MgZn5Te6 in P1, neutral Te vacancy (site 6 of 6), 24-atom cell
functional: HSE06@PBE
computed widest band gap in the vicinity of the Fermi level: 1.787 eV
computed ε(lowest unoccupied) − ε(highest occupied): 1.787 eV

orthorhombic intermetallic ZrTa(010) surface in Cmmm, slab thickness = 11.9 Å
functional: DFT (PBEsol)
⟨d_NN⟩: 2.854 angstrom
film thickness (nucleus to nucleus): 9.932 angstrom
minimum interatomic distance: 2.696 angstrom

trigonal Ga₃PAsSb in P3m1
functional: PET-OMAD-S (machine-learned potential)
bulk modulus B_0: 61 GPa

tetragonal Mn₃Ga, neutral Mn-site vacancy (site 1 of 2), Ga-rich environment, 32 atoms per supercell
functional: DFT (PBEsol)
defect formation energy: 1.57 eV

Pb2ZrTiO6 in Amm2, (010) surface, 4.0 Å film
functional: r2SCAN meta-GGA
remark: doubtful: it includes the strain energy of another functional's geometry
surface energy: 1.13 J/m²

cubic intermetallic TiNbCo₄ in F4̄3m
functional: SCAN
N(E) within ~0.4 eV of E_F: 1.289 states/eV per atom

orthorhombic GeSc₂Se₂Te₂(010) surface in Imm2, slab thickness = 5.7 Å
functional: DFT (PBEsol)
ionization energy: 5.01 eV

rhombohedral BiSbTe₃ in R3m, two-dimensional structure, 2 monolayers
functional: HSE06 hybrid DFT
remark: doubtful
EA: 4.41 eV

monoclinic ordered MoS₀.₂₅Se₁.₇₅ in Cm, neutral Mo-site vacancy (site 4 of 4), 24-atom supercell, elemental reference states
functional: PBE+D3(BJ)
defect formation energy: 5.03 eV

CdTe (cadmium telluride), (110) surface slab, thickness ≈ 9 Å, Se substituted for the outermost Te
functional: HSE06@PBE
computed minimum direct band gap: 1.844 eV

trigonal indium gallium arsenide InGa₅As₆ in P3m1
functional: HSE06 hybrid DFT
computed widest band gap in the vicinity of the Fermi level: 0.878 eV
computed ε(lowest unoccupied) − ε(highest occupied): 0.878 eV

monoclinic hafnium titanium sulfide Hf₂TiS₆ in C2/m, two-dimensional structure, 1-layer
functional: PBE+D3(BJ)
computed minimum direct band gap: 0.565 eV